Computed values

(1 0 1) Ba3In2O4S2 surface in I4/mmm, no. 139, 8.4 Å thick; optPBE-vdW; E_vac − E_CBM: 4.24 eV
(11-20) K2Na2HgAs2 surface in R-3m, no. 166, 13.3 Å thick; BLYP; E_vac − E_CBM: 1.91 eV
(1 0 0) LiAuS2 surface in C2/m, no. 12, 16.8 Å thick; HSE06 hybrid DFT; E_vac − E_CBM: 5.34 eV
Be3ZnO4 in I-42m, (100) surface, 6.0 Å film; r2SCAN+D3(BJ)-ATM; E_vac − E_CBM: 6.21 eV
(1 0 0) KTlCu2Cl4 surface in I222, no. 23, 11.0 Å thick; WC; E_vac − E_CBM: 3.40 eV
(0 1 0) InGa3N2As2 surface in Cm, no. 8, 3.6 Å thick; HSE03; E_vac − E_CBM: 3.19 eV
strontium tungstate, (010) thin film, thickness ≈ 12 Å, indices referred to the ordered cell; TASK; E_vac − E_CBM: 2.34 eV
Sn5GeS6, 2D slab; WC (remark: doubtful); E_vac − E_CBM: 3.18 eV
HfSnPtSe6 in Cm, no. 8, 2D slab, 1 monolayer; r2SCAN+D3(BJ); E_vac − E_CBM: 4.85 eV
Ag2GaBS4 in I-4, (100) surface, 5.5 Å film; HISS; E_vac − E_CBM: 3.20 eV
SiGe in C2, (100) surface, 3.5 Å film, hydrogen-capped; DFT (PBEsol); E_vac − E_CBM: 2.70 eV
(11-20) ordered BaSe0.5Te0.5 surface in R-3m, no. 166, 19.0 Å thick; HSEsol; E_vac − E_CBM: 2.29 eV
(0 1 0) SrCaHgP2 surface in Cmc2_1, no. 36, 8.3 Å thick; HSE06 hybrid DFT; E_vac − E_CBM: 1.84 eV
Ca2CrN3 in P-1, (100) surface, 14.1 Å film; TASK; E_vac − E_CBM: 0.92 eV
SnO in P212121, (010) surface, 13.6 Å film; r2SCAN meta-GGA; E_vac − E_CBM: 3.62 eV [expt.: SnO (P4/nmm): electron affinity 3.8 eV (printed film about 4 nm thick, UPS)]
BeCu2Br4 in I-42m, (100) surface, 11.2 Å film; r2SCAN+SOC; E_vac − E_CBM: 3.21 eV
(1 0 0) PbSnS2 surface in Pmmn, no. 59, 4.1 Å thick; HSE06 hybrid DFT; E_vac − E_CBM: 3.05 eV
MgZn2F6 in P-31m, (10-10) surface, 4.4 Å film; r2SCAN+D4; E_vac − E_CBM: 3.00 eV
(10-11) MgZn2N2 surface in P-3m1, no. 164, 7.7 Å thick; r2SCAN+D3(BJ); E_vac − E_CBM: 3.26 eV
(0 1 0) wolframite-type gallium tantalate surface, 16.7 Å thick; r2SCAN meta-GGA; E_vac − E_CBM: 4.06 eV
KInSbH in R3m, (11-20) surface, 13.6 Å film; r2SCAN meta-GGA; E_vac − E_CBM: 2.66 eV
(1 1 0) Sr4PbS5 surface in I4/m, no. 87, 20.0 Å thick; HSE06 hybrid DFT; E_vac − E_CBM: 1.15 eV
(0 1 0) Al3PAs2 surface in Imm2, no. 44, 11.9 Å thick; TPSS; E_vac − E_CBM: 4.34 eV
(1 0 0) Ba2SbSnP surface in P2_1/m, no. 11, 22.1 Å thick; TM; E_vac − E_CBM: 2.60 eV
(11-20) BaSrZn2SiSn surface in P3m1, no. 156, 8.9 Å thick; HSE06 hybrid DFT (remark: doubtful: this k-mesh is coarse for a metal); E_vac − E_CBM: 2.86 eV
(0 0 1) gadolinium(III) telluride surface in Pnma, no. 62, 11.6 Å thick; DFT (PBEsol); E_vac − E_CBM: 4.40 eV
SrPbZn2O2S2 in P3m1, no. 156, 2D slab, 1 monolayer; TASK (remark: doubtful); E_vac − E_CBM: 5.61 eV
(11-20) MgZn2P2 surface in P-3m1, no. 164, 7.8 Å thick; DFT (PBEsol); E_vac − E_CBM: 3.74 eV
(1 0 0) Ga4AlN3P2 surface in C2, no. 5, 15.4 Å thick; vdW-DF3-opt2; E_vac − E_CBM: 5.04 eV
(0 1 0) Cd3Se2Te surface in Imm2, no. 44, 13.2 Å thick; HSE06 hybrid DFT; E_vac − E_CBM: 4.10 eV
TiS2I2 in C2/m, no. 12, 2D slab, 3-layer-thick film; HSE06+D3; E_vac − E_CBM: 4.65 eV
(1 1 0) Ca2Ti3O8 surface in C2/m, no. 12, 10.4 Å thick; HSE06 hybrid DFT; E_vac − E_CBM: 2.37 eV